Relaxed structures from a DFT study of a Ga vacancy near the interface of Si3N4 on the polar faces of Al0.25Ga0.75N

They can include metastable forms and reference structures, such as a clean host or a free molecule. Learned potentials proposed many of the starting structures, and made any amorphous part.

A periodic cell (Al20Ga54H21N146Si50, charge +1), relaxed in HSE06:
291
Lattice="11.4786 0 0 -0.4415 11.4701 0 -0.3003 -0.2072 23.7841" pbc="T T T"
H 7.304 10.313 0.023
N 10.196 1.198 0.476
N 0.036 6.628 0.532
N 9.172 4.406 0.675
N 6.989 1.974 0.805
N 3.831 2.71 0.833
N 0.75 3.519 0.833
N 6.088 5.021 0.768
N 10.559 9.675 0.838
N 4.304 11.071 0.768
N 8.304 7.365 0.921
N 5.239 8.034 0.915
N 2.119 8.894 0.854
N 1.633 0.407 0.97
N 3.097 5.798 0.968
N 7.471 10.415 1.012
Ga 8.741 2.493 1.24
Ga 10.137 7.85 1.337
Al 9.25 10.964 1.328
Ga 6.535 0.267 1.423
Ga 3.363 0.887 1.432
Al 0.403 1.675 1.352
Ga 5.685 3.185 1.399
Ga 10.949 4.865 1.392
Ga 7.831 5.564 1.442
Ga 1.784 7.042 1.372
Al 0.833 10.18 1.433
Ga 2.576 4.086 1.459
Al 4.761 6.26 1.458
Ga 6.982 8.623 1.54
Ga 3.9 9.323 1.494
N 0.351 1.745 3.271
N 8.786 2.503 3.255
N 10.957 4.831 3.308
N 10.093 7.825 3.304
N 0.848 10.06 3.348
N 9.222 10.92 3.255
N 6.52 0.19 3.374
N 3.489 0.941 3.383
N 5.655 3.307 3.361
N 2.57 4.038 3.406
N 7.818 5.53 3.366
N 4.822 6.315 3.381
N 1.725 7.097 3.372
N 3.894 9.308 3.422
N 6.94 8.598 3.45
Ga 1.681 0.439 3.905
Ga 10.092 1.235 3.936
Ga 6.992 1.999 3.926
Al 3.035 5.812 3.917
Ga 10.536 9.623 3.944
Ga 3.897 2.74 3.99
Ga 0.798 3.507 3.963
Ga 9.195 4.274 3.952
Al 6.082 5.039 3.978
Ga -0.038 6.588 3.988
Ga 8.315 7.322 3.968
Al 5.21 8.064 4.018
Al 2.138 8.835 3.989
Ga 7.438 10.415 3.967
Ga 4.337 11.129 4.036
N 2.989 5.821 5.846
N 1.686 0.443 5.889
N 10.091 1.214 5.895
N 6.982 1.935 5.905
N 3.885 2.727 5.936
N 0.769 3.517 5.919
N 9.241 4.284 5.907
N 6.099 5.019 5.867
N -0.041 6.531 5.943
N 8.308 7.329 5.905
N 5.191 8.11 5.905
N 2.165 8.829 5.893
N 10.519 9.607 5.934
N 7.404 10.426 5.929
N 4.358 11.11 5.993
Al 6.535 0.194 6.534
Ga 8.751 2.485 6.514
Ga 5.658 3.234 6.532
Ga 2.56 4.031 6.524
Al 10.98 4.771 6.526
Ga 7.859 5.537 6.51
Ga 4.762 6.296 6.512
Al 1.715 7.071 6.49
Ga 10.071 7.785 6.521
Ga 6.973 8.611 6.524
Al 3.892 9.344 6.527
Ga 0.854 10.126 6.499
Ga 9.179 10.917 6.502
Ga 3.444 0.944 6.57
Ga 0.381 1.718 6.563
N 6.534 0.191 8.444
N 10.99 4.752 8.409
N 1.721 7.083 8.37
N 3.909 9.309 8.421
N 3.4 0.963 8.54
N 0.412 1.664 8.539
N 8.754 2.474 8.46
N 5.619 3.249 8.493
N 2.601 3.982 8.486
N 7.813 5.527 8.453
N 4.818 6.29 8.47
N 10.027 7.805 8.509
N 6.946 8.596 8.482
N 0.829 10.148 8.521
N 9.196 10.895 8.493
Ga 10.525 9.592 8.773
Ga 9.207 4.29 9.015
Al 6.086 4.999 9.045
Al 5.205 8.061 9.023
Ga 10.088 1.221 9.118
Ga 6.975 1.978 9.094
Al 3.883 2.729 9.104
Ga 0.837 3.491 9.146
Ga 3.01 5.792 9.092
Ga -0.026 6.556 9.089
Ga 2.15 8.819 9.128
Ga 7.413 10.386 9.094
Ga 4.304 11.111 9.069
Al 1.696 0.415 9.193
Ga 8.243 7.301 9.194
N 9.201 4.349 10.941
N 6.137 4.975 10.939
N 0.092 6.56 10.931
N 5.223 8.063 10.908
N 3.899 2.735 11.004
N 3.01 5.819 11.034
N 4.274 11.029 11.013
N 1.657 0.376 11.121
N 10.058 1.299 11.059
N 7.047 1.96 11.068
N 0.822 3.446 11.143
N 2.195 8.802 11.097
N 7.463 10.369 11.058
Ga 11.003 4.9 11.495
Ga 7.871 5.69 11.472
Ga 7.032 8.517 11.495
Ga 6.464 0.146 11.602
Al 8.782 2.614 11.566
Ga 5.667 3.208 11.626
Ga 4.8 6.247 11.553
Al 1.682 7.045 11.644
Al 3.953 9.245 11.597
Ga 3.469 0.945 11.706
Al 0.351 1.681 11.671
Ga 2.6 4.047 11.772
Ga 9.047 11.132 11.881
Ga 1.055 10.082 12.033
N 10.534 9.791 12.101
N 9.76 8.963 12.692
H 0.206 1.472 13.247
H 3.689 1.106 13.291
N 6.1 0.062 13.439
N 8.952 2.994 13.37
N 10.822 5.283 13.439
N 8.159 5.844 13.392
N 10.017 7.936 13.435
N 6.974 8.273 13.394
N 5.038 6.099 13.453
N 1.48 7.189 13.543
N 4.098 8.7 13.556
N 5.561 3.152 13.725
N 2.95 4.295 13.65
N 9 0.085 13.845
H 6.532 3.399 13.939
H 0.004 4.619 13.886
Si 9.191 4.617 13.883
H 4.326 9.633 13.934
N 1.673 9.855 13.901
Si 8.344 7.435 13.988
Si 5.493 7.612 14.029
Si -0.092 6.868 14.071
Si 4.546 4.66 14.213
H 0.442 2.683 14.276
Si 2.458 8.364 14.346
H 9.311 11.068 14.379
Si 5.588 1.388 14.463
Si 6.945 11.264 14.52
Si 8.824 1.802 14.586
N 0.547 3.431 14.971
Si 2.175 3.924 15.114
N 7.244 1.456 15.167
Si 0.939 10.635 15.155
N 1.531 0.839 15.391
N 10.7 10.666 15.529
N 9.209 4.37 15.551
N 3.373 2.768 15.704
N 5.713 7.682 15.739
N 8.482 7.906 15.666
N 4.658 0.496 15.778
N 10.101 1.877 15.767
N -0.379 6.852 15.81
N 6.594 10.216 15.787
N 4.699 4.859 15.943
Si 10.618 3.499 16
N 2.836 8.054 16.026
Si -0.099 0.835 16.133
Si 3.029 1.212 16.156
H 9.043 5.142 16.181
N 1.942 5.281 16.236
Si 7.044 8.63 16.284
Si 9.816 7.622 16.728
Si 4.531 3.373 16.847
Si 4.403 7.946 16.759
N 1.304 10.049 16.781
Si 5.27 10.896 16.788
H 6.412 2.09 16.931
Si 0.49 5.786 16.984
Si 3.434 5.422 17.05
Si -0.353 10.228 17.163
N 11.06 4.256 17.44
N 4.261 9.593 17.384
Si 2.53 9.175 17.465
N 5.682 2.386 17.584
H 6.817 6.072 17.672
N 2.594 1.385 17.794
N 10.297 8.943 17.777
N -0.148 0.343 17.853
N 9.405 6.46 17.906
N 6.845 0.148 18.032
N 4.071 6.718 17.952
N 7.095 8.792 17.995
N 3.485 4.035 18.056
H 2.049 0.643 18.204
N 0.603 6.781 18.413
H 8.733 2.172 18.558
Si 7.936 6.016 18.628
Si 7.37 10.387 18.73
Si 2.677 2.757 18.803
Si 10.065 3.915 18.892
Si 5.901 1.306 19.014
N 9.659 2.236 18.969
N 8.36 4.457 19.184
Si 10.57 6.538 19.205
N 2.123 8.855 19.189
Si 10.366 0.709 19.276
N 8.979 10.696 19.346
Si 10.105 9.317 19.484
Si 6.505 8.143 19.562
Si 4.277 6.294 19.673
N 4.983 -0.047 19.808
N 1.302 3.047 19.825
Si 1.602 7.28 19.782
N 10.94 5.005 19.91
N 3.824 2.312 19.977
N 5.423 4.923 20.029
N 2.56 5.877 20.115
N 7.502 6.876 20.081
N 4.9 7.942 20.115
N 6.407 2.507 20.223
N 9.893 7.789 20.152
N 6.643 9.77 20.163
Si 7.108 4.083 20.287
N 2.142 0.333 20.355
N -0.023 9.905 20.424
Si 1.724 10.077 20.424
Si 1.126 4.674 20.465
Si 4.902 3.382 20.618
Si 4.786 9.755 20.649
Si 3.775 0.748 20.653
Si 1.131 1.612 20.904
H -0.38 10.719 20.939
N 10.992 0.947 20.994
Si 8.693 7.382 21.31
H 0.143 8.23 21.341
N 0.69 7.371 21.39
N 3.144 9.9 21.516
Si 7.263 10.1 21.765
N 8.376 0.283 22.015
N 7.348 4.34 22.029
N 0.768 4.835 22.176
N 9.544 6.036 22.203
N 8.2 8.748 22.167
N 5.534 10.158 22.25
H 7.569 0.832 22.328
N 4.07 0.948 22.331
N 4.509 3.651 22.271
Si 9.811 1.259 22.377
N 1.669 2.304 22.394
N 10.108 3.038 22.381
H 5.463 6.147 22.403
Si -0.172 6.244 22.488
Si 8.957 4.41 22.685
Si 5.763 4.755 22.797
Si 4.054 10.834 22.802
Si 3.423 2.417 22.896
Si 0.368 3.354 22.893
H 1.883 8.681 23.618
H 10.211 9.453 23.6
H 7.954 7.315 23.695
H 4.966 7.872 23.68

A periodic cell (Al20Ga54H21N146Si50, net moment 3 μB), relaxed in HSE06:
291
Lattice="11.4786 0 0 -0.4415 11.4701 0 -0.3003 -0.2072 23.7841" pbc="T T T"
H 7.297 10.31 0.019
N 10.2 1.2 0.472
N 0.041 6.631 0.532
N 9.175 4.408 0.676
N 6.993 1.977 0.798
N 3.833 2.713 0.831
N 0.753 3.521 0.834
N 6.092 5.024 0.765
N 2.124 8.898 0.845
N 10.564 9.68 0.828
N 4.306 11.075 0.769
N 8.307 7.371 0.92
N 5.245 8.04 0.915
N 1.637 0.414 0.953
N 3.101 5.804 0.957
N 7.473 10.417 1.006
Ga 8.744 2.495 1.243
Ga 10.142 7.856 1.335
Al 9.253 10.967 1.321
Ga 6.54 0.271 1.423
Ga 3.363 0.891 1.437
Al 0.407 1.676 1.357
Ga 5.689 3.188 1.398
Ga 10.954 4.87 1.393
Ga 7.835 5.572 1.443
Ga 1.79 7.048 1.375
Al 0.84 10.188 1.425
Ga 2.581 4.093 1.458
Al 4.763 6.266 1.454
Ga 6.989 8.628 1.548
Ga 3.901 9.328 1.496
N 9.229 10.932 3.237
N 0.358 1.75 3.272
N 8.793 2.508 3.251
N 10.965 4.841 3.305
N 10.103 7.836 3.294
N 0.86 10.072 3.331
N 6.527 0.199 3.37
N 3.493 0.949 3.384
N 5.661 3.315 3.355
N 2.576 4.049 3.403
N 7.826 5.542 3.366
N 4.826 6.324 3.373
N 1.733 7.108 3.37
N 3.897 9.317 3.42
N 6.949 8.608 3.455
Ga 1.686 0.44 3.923
Ga 10.099 1.236 3.945
Ga 6.998 2.007 3.928
Ga 9.204 4.279 3.947
Al 3.041 5.824 3.922
Ga 10.547 9.641 3.935
Ga 3.902 2.749 3.991
Ga 0.804 3.514 3.965
Al 6.086 5.049 3.973
Ga -0.032 6.601 3.992
Ga 8.332 7.336 3.98
Al 5.214 8.073 4.014
Al 2.138 8.849 3.999
Ga 7.455 10.431 3.971
Ga 4.345 11.138 4.037
N 2.998 5.834 5.847
N 1.691 0.449 5.897
N 10.098 1.215 5.898
N 6.987 1.949 5.9
N 3.891 2.741 5.932
N 0.775 3.533 5.917
N 9.252 4.287 5.893
N 6.102 5.033 5.856
N -0.032 6.549 5.938
N 8.335 7.351 5.917
N 5.189 8.121 5.893
N 2.162 8.847 5.899
N 10.535 9.64 5.886
N 7.424 10.45 5.923
N 4.368 11.121 5.988
Al 6.547 0.205 6.534
Ga 8.762 2.488 6.513
Ga 5.665 3.249 6.532
Ga 2.565 4.045 6.528
Al 10.983 4.791 6.524
Ga 7.871 5.54 6.486
Ga 4.771 6.311 6.518
Al 1.721 7.085 6.494
Ga 10.119 7.861 6.537
Ga 6.972 8.639 6.497
Al 3.891 9.356 6.527
Ga 3.45 0.955 6.567
Ga 0.385 1.73 6.565
Ga 0.828 10.135 6.559
Ga 9.213 10.904 6.553
N 6.536 0.206 8.441
N 10.987 4.77 8.407
N 7.825 5.531 8.418
N 1.73 7.09 8.373
N 6.944 8.623 8.441
N 3.921 9.32 8.418
N 3.417 0.986 8.53
N 0.415 1.686 8.534
N 8.755 2.485 8.454
N 5.626 3.271 8.49
N 2.606 4 8.487
N 4.829 6.307 8.476
N 10.106 7.891 8.483
N 0.833 10.17 8.535
N 9.216 10.892 8.509
Ga 9.205 4.297 9.02
Al 6.104 5.02 9.046
Ga 8.324 7.344 8.96
Al 5.224 8.08 9.028
Ga 10.087 1.22 9.113
Ga 6.979 1.991 9.09
Al 3.889 2.747 9.102
Ga 0.836 3.509 9.144
Ga 3.014 5.811 9.1
Ga -0.033 6.583 9.074
Ga 2.149 8.84 9.116
Ga 7.429 10.401 9.087
Ga 4.307 11.123 9.065
Al 1.709 0.435 9.176
Ga 10.55 9.644 9.217
N 8.081 7.298 10.838
N 9.196 4.301 10.946
N 6.118 4.972 10.944
N 0.073 6.543 10.925
N 5.207 8.084 10.92
N 3.894 2.751 11.003
N 2.995 5.836 11.044
N 4.263 11.04 11.01
N 1.687 0.433 11.102
N 10.059 1.303 11.057
N 7.035 1.977 11.066
N 0.82 3.462 11.141
N 2.183 8.798 11.086
N 7.427 10.422 11.059
N 10.608 9.975 11.227
Ga 10.977 4.885 11.506
Ga 6.452 0.175 11.594
Al 8.784 2.585 11.575
Ga 5.654 3.212 11.625
Ga 7.854 5.556 11.577
Ga 4.793 6.262 11.559
Ga 6.951 8.641 11.592
Al 3.921 9.256 11.602
Ga 3.473 0.962 11.706
Al 0.351 1.692 11.656
Al 1.651 7.054 11.666
Ga 2.594 4.059 11.773
Ga 9.085 11.075 11.811
Ga 0.984 10.093 11.915
H 0.215 1.477 13.235
H 3.725 1.122 13.293
N 6.095 0.034 13.431
N 8.937 2.966 13.385
N 10.799 5.226 13.447
N 8.119 5.8 13.467
N 5.035 6.099 13.461
N 9.992 7.887 13.52
N 6.965 8.294 13.461
N 1.417 7.151 13.558
N 4.061 8.686 13.563
N 5.567 3.139 13.732
N 2.953 4.284 13.656
N 9.015 0.024 13.82
N 1.584 9.828 13.836
H 6.54 3.385 13.942
H -0.002 4.573 13.87
Si 9.176 4.585 13.925
Si 8.377 7.429 13.985
Si 5.482 7.613 14.05
H 4.27 9.619 13.952
Si -0.188 6.846 14.087
Si 4.55 4.653 14.215
H 0.449 2.66 14.295
Si 2.394 8.34 14.324
H 9.316 11.006 14.37
Si 5.594 1.362 14.454
Si 6.949 11.218 14.499
Si 8.833 1.753 14.576
N 0.555 3.402 14.996
Si 2.176 3.914 15.119
Si 0.906 10.612 15.121
N 7.255 1.409 15.155
N 1.528 0.814 15.383
N 10.679 10.658 15.532
N 9.208 4.334 15.591
N 3.369 2.752 15.708
N 8.483 7.897 15.687
N 4.657 0.482 15.775
N 10.101 1.852 15.767
N 5.697 7.664 15.76
N 6.585 10.198 15.791
N 4.7 4.844 15.948
N -0.379 6.814 15.851
Si 10.622 3.473 16.019
N 2.815 8.052 16.017
Si -0.097 0.819 16.133
Si 3.024 1.193 16.148
H 9.054 5.122 16.204
N 1.945 5.263 16.25
Si 7.038 8.613 16.284
Si 9.814 7.598 16.739
Si 4.53 3.355 16.844
Si 4.381 7.939 16.756
N 1.288 10.032 16.756
Si 5.266 10.88 16.784
H 6.409 2.067 16.926
Si 0.492 5.768 16.997
Si 3.437 5.406 17.055
Si -0.363 10.212 17.155
N 4.245 9.586 17.384
N 11.068 4.231 17.459
Si 2.512 9.168 17.451
N 5.684 2.37 17.581
H 6.81 6.063 17.688
N 2.589 1.369 17.791
N 10.299 8.926 17.786
N -0.146 0.327 17.857
N 9.4 6.445 17.928
N 6.843 0.135 18.034
N 4.056 6.71 17.954
N 7.088 8.78 18
N 3.492 4.018 18.061
H 2.034 0.633 18.197
N 0.602 6.76 18.433
H 8.74 2.156 18.536
Si 7.931 6.005 18.642
Si 7.368 10.374 18.73
Si 2.674 2.743 18.799
Si 10.063 3.903 18.9
Si 5.902 1.294 19.011
N 9.653 2.222 18.974
N 8.356 4.443 19.193
Si 10.567 6.525 19.218
N 2.11 8.852 19.186
Si 10.364 0.697 19.276
N 8.976 10.684 19.351
Si 10.105 9.307 19.487
Si 6.502 8.135 19.564
Si 4.272 6.287 19.673
N 4.98 -0.054 19.81
N 1.3 3.04 19.825
Si 1.6 7.274 19.786
N 10.932 4.991 19.925
N 3.816 2.304 19.98
N 5.421 4.916 20.029
N 2.56 5.87 20.124
N 7.497 6.869 20.093
N 4.895 7.936 20.117
N 6.399 2.497 20.223
N 9.893 7.782 20.163
N 6.64 9.762 20.166
Si 7.105 4.069 20.292
N 2.138 0.327 20.358
N -0.027 9.898 20.435
Si 1.719 10.071 20.424
Si 1.124 4.667 20.467
Si 4.896 3.376 20.614
Si 4.784 9.75 20.65
Si 3.771 0.741 20.654
Si 1.129 1.607 20.905
H -0.384 10.711 20.95
N 10.989 0.942 20.996
Si 8.691 7.378 21.316
H 0.144 8.226 21.346
N 0.692 7.368 21.397
N 3.141 9.896 21.516
Si 7.261 10.096 21.767
N 8.374 0.279 22.019
N 7.348 4.331 22.031
N 0.769 4.832 22.179
N 9.543 6.033 22.209
N 8.198 8.745 22.171
H 7.57 0.827 22.34
N 4.068 0.945 22.331
N 4.508 3.647 22.269
N 5.531 10.155 22.251
Si 9.812 1.256 22.379
N 1.669 2.302 22.393
N 10.108 3.036 22.381
H 5.467 6.142 22.396
Si -0.17 6.242 22.493
Si 8.957 4.408 22.688
Si 5.764 4.752 22.795
Si 4.052 10.832 22.804
Si 3.422 2.415 22.896
Si 0.368 3.352 22.895
H 1.891 8.68 23.61
H 10.217 9.455 23.59
H 7.954 7.323 23.694
H 4.976 7.883 23.68

A periodic cell (Al20Ga54H21N146Si50, net moment 1 μB), relaxed in HSE06:
291
Lattice="11.4786 0 0 -0.4415 11.4701 0 -0.3003 -0.2072 23.7841" pbc="T T T"
H 7.297 10.311 0.019
N 10.2 1.201 0.472
N 0.04 6.631 0.532
N 9.175 4.409 0.676
N 6.992 1.978 0.798
N 3.833 2.713 0.832
N 0.752 3.521 0.834
N 6.091 5.025 0.765
N 2.124 8.899 0.846
N 10.564 9.68 0.828
N 4.306 11.075 0.769
N 8.306 7.372 0.919
N 5.245 8.041 0.916
N 1.637 0.414 0.954
N 3.1 5.805 0.957
N 7.472 10.418 1.006
Ga 8.744 2.496 1.244
Ga 10.141 7.857 1.336
Al 9.253 10.967 1.321
Ga 6.539 0.272 1.423
Ga 3.362 0.892 1.437
Al 0.407 1.677 1.357
Ga 5.688 3.188 1.398
Ga 10.953 4.871 1.393
Ga 7.835 5.573 1.443
Ga 1.789 7.049 1.375
Al 0.839 10.188 1.425
Ga 2.58 4.094 1.458
Al 4.763 6.267 1.454
Ga 6.989 8.629 1.548
Ga 3.901 9.328 1.496
N 9.228 10.932 3.237
N 0.358 1.751 3.272
N 8.792 2.508 3.251
N 10.964 4.842 3.305
N 10.102 7.837 3.294
N 0.86 10.072 3.331
N 6.526 0.2 3.37
N 3.492 0.95 3.384
N 5.66 3.316 3.356
N 2.575 4.05 3.403
N 7.825 5.542 3.366
N 4.825 6.324 3.373
N 1.733 7.108 3.37
N 3.897 9.318 3.42
N 6.949 8.609 3.455
Ga 1.685 0.441 3.922
Ga 10.099 1.236 3.945
Ga 6.997 2.008 3.929
Ga 9.204 4.28 3.947
Al 3.04 5.824 3.922
Ga 10.547 9.642 3.935
Ga 3.901 2.75 3.991
Ga 0.803 3.515 3.965
Al 6.086 5.05 3.973
Ga -0.033 6.602 3.993
Ga 8.332 7.336 3.981
Al 5.213 8.074 4.015
Al 2.137 8.85 3.999
Ga 7.454 10.432 3.971
Ga 4.344 11.139 4.037
N 2.998 5.835 5.847
N 1.69 0.45 5.897
N 10.097 1.216 5.898
N 6.986 1.95 5.901
N 3.89 2.742 5.932
N 0.774 3.534 5.917
N 9.252 4.288 5.893
N 6.101 5.033 5.856
N -0.032 6.55 5.938
N 8.335 7.351 5.918
N 5.188 8.122 5.893
N 2.161 8.847 5.899
N 10.534 9.64 5.886
N 7.423 10.451 5.923
N 4.367 11.122 5.988
Al 6.546 0.206 6.534
Ga 8.761 2.488 6.513
Ga 5.664 3.249 6.532
Ga 2.565 4.045 6.528
Al 10.982 4.792 6.524
Ga 7.871 5.541 6.485
Ga 4.77 6.312 6.518
Al 1.721 7.086 6.494
Ga 10.119 7.861 6.537
Ga 6.971 8.64 6.497
Al 3.891 9.357 6.527
Ga 3.449 0.955 6.567
Ga 0.384 1.73 6.564
Ga 0.828 10.135 6.558
Ga 9.212 10.905 6.553
N 6.535 0.207 8.441
N 10.986 4.77 8.407
N 7.824 5.531 8.418
N 1.73 7.091 8.372
N 6.943 8.624 8.441
N 3.92 9.321 8.418
N 3.416 0.987 8.53
N 0.414 1.687 8.534
N 8.754 2.486 8.454
N 5.625 3.271 8.49
N 2.605 4 8.487
N 4.828 6.307 8.476
N 10.105 7.892 8.484
N 0.832 10.171 8.535
N 9.215 10.894 8.509
Ga 9.205 4.297 9.02
Al 6.103 5.021 9.047
Ga 8.323 7.344 8.958
Al 5.223 8.081 9.027
Ga 10.086 1.222 9.112
Ga 6.978 1.992 9.09
Al 3.888 2.748 9.102
Ga 0.835 3.509 9.145
Ga 3.013 5.811 9.1
Ga -0.032 6.583 9.077
Ga 2.148 8.84 9.116
Ga 7.428 10.402 9.086
Ga 4.306 11.123 9.065
Al 1.708 0.436 9.175
Ga 10.549 9.646 9.213
N 8.074 7.297 10.836
N 9.196 4.302 10.946
N 6.118 4.972 10.944
N 0.071 6.544 10.926
N 5.207 8.084 10.92
N 3.893 2.75 11.002
N 2.996 5.835 11.045
N 4.261 11.039 11.01
N 1.685 0.433 11.101
N 10.057 1.305 11.056
N 7.034 1.977 11.066
N 0.82 3.461 11.141
N 2.182 8.797 11.086
N 7.426 10.422 11.06
N 10.609 9.983 11.225
Ga 10.978 4.888 11.505
Ga 6.45 0.175 11.594
Al 8.783 2.586 11.575
Ga 5.653 3.212 11.625
Ga 7.853 5.555 11.578
Ga 4.793 6.261 11.56
Ga 6.949 8.641 11.593
Al 3.92 9.256 11.602
Ga 3.472 0.962 11.705
Al 0.35 1.693 11.656
Al 1.648 7.052 11.664
Ga 2.593 4.06 11.773
Ga 9.082 11.078 11.812
Ga 0.986 10.093 11.915
H 0.212 1.477 13.236
H 3.723 1.121 13.293
N 6.095 0.033 13.431
N 8.936 2.966 13.385
N 10.798 5.226 13.448
N 8.119 5.8 13.466
N 5.035 6.098 13.461
N 9.991 7.881 13.52
N 6.965 8.293 13.462
N 1.417 7.15 13.558
N 4.06 8.686 13.563
N 5.566 3.138 13.732
N 2.953 4.283 13.657
N 9.014 0.024 13.82
N 1.584 9.827 13.835
H 6.539 3.384 13.941
H -0.003 4.572 13.87
Si 9.175 4.584 13.925
Si 8.376 7.428 13.988
H 4.27 9.618 13.951
Si -0.187 6.844 14.088
Si 5.482 7.613 14.05
Si 4.55 4.653 14.215
H 0.448 2.661 14.294
Si 2.394 8.339 14.324
H 9.316 11.007 14.371
Si 5.594 1.362 14.454
Si 6.948 11.217 14.499
Si 8.832 1.754 14.576
N 0.554 3.402 14.997
Si 2.176 3.914 15.12
Si 0.906 10.612 15.121
N 7.254 1.409 15.155
N 1.528 0.814 15.383
N 10.679 10.658 15.532
N 9.207 4.333 15.592
N 3.369 2.752 15.709
N 8.483 7.897 15.688
N 4.656 0.481 15.775
N 10.101 1.852 15.766
N 5.698 7.664 15.761
N 6.585 10.198 15.791
N 4.701 4.843 15.948
N -0.378 6.813 15.852
Si 10.622 3.473 16.019
N 2.816 8.052 16.016
Si -0.097 0.819 16.133
Si 3.024 1.192 16.149
H 9.052 5.12 16.205
N 1.946 5.262 16.25
Si 7.039 8.613 16.285
Si 9.815 7.597 16.739
Si 4.531 3.355 16.844
Si 4.381 7.939 16.757
N 1.288 10.032 16.756
Si 5.266 10.88 16.784
H 6.41 2.068 16.927
Si 0.493 5.768 16.998
Si 3.438 5.405 17.055
Si -0.362 10.212 17.155
N 4.246 9.586 17.384
N 11.068 4.23 17.46
Si 2.513 9.168 17.451
N 5.685 2.37 17.582
H 6.812 6.061 17.689
N 2.589 1.369 17.791
N 10.3 8.926 17.787
N -0.145 0.327 17.857
N 9.401 6.445 17.929
N 6.843 0.135 18.034
N 4.057 6.71 17.954
N 7.089 8.781 18.001
N 3.493 4.018 18.061
H 2.03 0.634 18.195
N 0.603 6.76 18.433
H 8.741 2.156 18.537
Si 7.932 6.005 18.642
Si 7.369 10.374 18.73
Si 2.675 2.743 18.799
Si 10.064 3.903 18.9
Si 5.902 1.294 19.012
N 9.654 2.222 18.974
N 8.357 4.443 19.194
Si 10.568 6.524 19.219
N 2.111 8.852 19.186
Si 10.366 0.697 19.276
N 8.978 10.684 19.35
Si 10.107 9.307 19.487
Si 6.503 8.135 19.565
Si 4.273 6.287 19.673
N 4.981 -0.055 19.81
N 1.302 3.04 19.826
Si 1.601 7.274 19.787
N 10.934 4.991 19.925
N 3.819 2.303 19.978
N 5.423 4.915 20.029
N 2.561 5.87 20.125
N 7.499 6.87 20.093
N 4.897 7.936 20.118
N 6.401 2.497 20.224
N 9.895 7.782 20.164
N 6.641 9.763 20.166
Si 7.106 4.069 20.292
N 2.139 0.327 20.358
N -0.025 9.898 20.434
Si 1.72 10.071 20.423
Si 1.125 4.668 20.468
Si 4.897 3.376 20.614
Si 3.772 0.74 20.654
Si 4.784 9.75 20.65
Si 1.129 1.607 20.906
H -0.383 10.711 20.95
N 10.99 0.942 20.996
Si 8.692 7.379 21.316
H 0.146 8.226 21.348
N 0.693 7.368 21.398
N 3.142 9.896 21.516
Si 7.262 10.097 21.766
N 8.376 0.28 22.018
N 7.348 4.332 22.032
N 0.77 4.832 22.18
N 9.544 6.034 22.209
N 8.199 8.746 22.171
H 7.57 0.83 22.334
N 4.068 0.945 22.331
N 4.509 3.647 22.269
N 5.532 10.155 22.251
Si 9.812 1.257 22.379
N 1.669 2.302 22.394
N 10.108 3.037 22.382
H 5.463 6.142 22.397
Si -0.169 6.242 22.493
Si 8.958 4.408 22.688
Si 5.763 4.752 22.795
Si 4.053 10.832 22.804
Si 3.422 2.415 22.896
Si 0.368 3.352 22.896
H 1.891 8.681 23.61
H 10.217 9.455 23.59
H 7.953 7.326 23.694
H 4.976 7.884 23.681
